Crystal; Symmetry; System; Theory; Remark; Result
TiMo2ReS8; P-6m2; +3% shear strain between [11-20] and [1-100]; optB88-vdW; doubtful; density of states within about 0.4 eV of the Fermi energy 0.292 states/eV per atom
CoCuAl2; Cmmm; -; LAK; doubtful; density of states within about 0.4 eV of the Fermi energy 0.550 states/eV per atom
MnFe2Ni9; P-3m1; (0001)-plane biaxial strain: +3%; GGA-PBE; -; "density of states within about 0.4 eV of the Fermi energy 0.794 states/eV per atom; spin polarization near the Fermi level -42.69 %; maximum spin magnetic moment on a single atom 3.232 μ_B"
Ta2NbWO8; Imm2; -1.6% biaxial strain in the (001) plane; GGA-PBEsol; -; "density of states within about 0.4 eV of the Fermi energy 0.343 states/eV per atom; E(ε) − E(0) 4.395 meV atom⁻¹; mean biaxial stress (tension positive) -4.052 GPa"
CoNi3Si8; C2/m; (010)-plane biaxial strain: +1.5%; GGA-PBE; -; "density of states within about 0.4 eV of the Fermi energy 0.236 states/eV per atom; E(ε) − E(0) 4.952 meV atom⁻¹; mean biaxial stress (tension positive) 3.826 GPa"
WTaS3Se; Cm; -; LDA; -; density of states within about 0.4 eV of the Fermi energy 0.415 states/eV per atom
W3NbGeSi7; Cm; -; optB88-vdW; -; density of states within about 0.4 eV of the Fermi energy 0.224 states/eV per atom
RuNi3Si8; P4/mmm; -; PW91; -; density of states within about 0.4 eV of the Fermi energy 0.254 states/eV per atom
MnFe2Ni3; C2/m; (100)-plane biaxial strain: -1.5%; GGA-PBEsol; -; "density of states within about 0.4 eV of the Fermi energy 1.078 states/eV per atom; spin polarization near the Fermi level 10.93 %; maximum spin magnetic moment on a single atom 2.451 μ_B; E(ε) − E(0) 4.859 meV atom⁻¹; mean biaxial stress (tension positive) -5.011 GPa"
Mo6SbS8; R-3; (0001)-plane biaxial strain: +1.5%; rev-vdW-DF2; -; density of states within about 0.4 eV of the Fermi energy 0.431 states/eV per atom
WMo2VS8; Imm2; -1.2% biaxial strain in the (010) plane; r²SCAN; -; density of states within about 0.4 eV of the Fermi energy 0.238 states/eV per atom
NbTi3O8; P2/m; [010], [001] shear strain component = +1.5%; GFN1-xTB (tight binding); doubtful: the cells may differ in a second way, such as a distortion that only some of them made, so their differences needn't come from the stated change; "density of states within about 0.4 eV of the Fermi energy 0.325 states/eV per atom; E(ε) − E(0) -1.517 meV atom⁻¹; tangential stress 0.694 GPa"
TaNb2N3; C2/m; -; GGA-PBE; -; density of states within about 0.4 eV of the Fermi energy 0.413 states/eV per atom
Ag2CoSn; Pm; FM spin arrangement; r²SCAN+rVV10; -; "density of states within about 0.4 eV of the Fermi energy 0.454 states/eV per atom; spin polarization near the Fermi level -38.80 %; maximum spin magnetic moment on a single atom 1.714 μ_B"
spinel V3O4; -; -; GGA-PBEsol; -; "density of states within about 0.4 eV of the Fermi energy 0.860 states/eV per atom; spin polarization near the Fermi level 35.75 %; maximum spin magnetic moment on a single atom 1.569 μ_B"
TiTaNb2Co8; R3m; -; r²SCAN; -; density of states within about 0.4 eV of the Fermi energy 1.348 states/eV per atom
MnCo; Amm2; -; LDA; -; "density of states within about 0.4 eV of the Fermi energy 1.267 states/eV per atom; maximum spin magnetic moment on a single atom 0.001 μ_B"
Cu3Ni3P4Cl4; Imm2; -; GGA-PBEsol; -; density of states within about 0.4 eV of the Fermi energy 0.594 states/eV per atom
V2GaO4; Fd-3m; +2% biaxial strain in the (110) plane; LDA; -; "density of states within about 0.4 eV of the Fermi energy 0.684 states/eV per atom; E(ε) − E(0) 6.633 meV atom⁻¹; mean biaxial stress (tension positive) 5.657 GPa"
Nb3Se4; P6_3/m; lattice fixed to that of Nb3Te4; GGA-PBEsol; -; "density of states within about 0.4 eV of the Fermi energy 0.582 states/eV per atom; GH 23.46 GPa; VRH-averaged elastic modulus E 53.54 GPa; C11 36.92 GPa; C12 4.91 GPa; C13 21.80 GPa"
RuCo2Ni2Si10; R3m; pressure: 4.5 GPa; LDA; -; density of states within about 0.4 eV of the Fermi energy 0.276 states/eV per atom
ordered W0.5Mo0.5Al5; P312; -; revPBE; -; density of states within about 0.4 eV of the Fermi energy 0.185 states/eV per atom
NbTi3Si8; Pmm2; under uniaxial strain of +1% in the [100] direction; GGA-PBE; doubtful: the average over energy may be far from the value at the Fermi level itself, and can even change the other way; density of states within about 0.4 eV of the Fermi energy 0.335 states/eV per atom
WMo2VTe8; Pmm2; -; GGA-PBE; doubtful; density of states within about 0.4 eV of the Fermi energy 0.319 states/eV per atom
Ga6P2As3Sb; P3m1; lattice fixed to that of In6P2As3Sb; GGA-PBEsol; -; density of states within about 0.4 eV of the Fermi energy 0.408 states/eV per atom
Fe3C; Pnma; (001)-plane biaxial strain: -0.8%; GGA-PBEsol; -; "density of states within about 0.4 eV of the Fermi energy 0.989 states/eV per atom; spin polarization near the Fermi level -4.56 %; maximum spin magnetic moment on a single atom 1.793 μ_B; E(ε) − E(0) 1.523 meV atom⁻¹; mean biaxial stress (tension positive) -2.997 GPa"
ZrTaCo6Al4; Pmm2; -; GGA-PBE; -; "density of states within about 0.4 eV of the Fermi energy 0.523 states/eV per atom; spin polarization near the Fermi level 23.00 %; maximum spin magnetic moment on a single atom 0.610 μ_B"
HfTa2NbO8; Imm2; under uniaxial strain of -1% in the [010] direction; r²SCAN; -; "density of states within about 0.4 eV of the Fermi energy 0.288 states/eV per atom; E(ε) − E(0) 1.597 meV atom⁻¹; uniaxial stress σ (positive in tension) -3.814 GPa"
TiVO4; Pc; -; GGA-PBE; -; "density of states within about 0.4 eV of the Fermi energy 0.345 states/eV per atom; spin polarization near the Fermi level 89.81 %; maximum spin magnetic moment on a single atom 0.748 μ_B"
Co3Ni2Si10; C2/m; +2% uniaxial strain along [001]; LDA; -; density of states within about 0.4 eV of the Fermi energy 0.223 states/eV per atom
Lu2Ni3Si5; Ibam; -; r²SCAN; -; density of states within about 0.4 eV of the Fermi energy 0.251 states/eV per atom
NbNi9Ga2; P4/mmm; +1% biaxial strain in the (001) plane; GGA-PBE; doubtful: the average over energy may be far from the value at the Fermi level itself, and can even change the other way; density of states within about 0.4 eV of the Fermi energy 0.541 states/eV per atom